Hf$_2$ZnAl in Pmmm | HSE06 | transverse sound velocity v$_t$ of the polycrystalline aggregate 2.237 km/s | θ$_D$ from elastic constants 281.3 K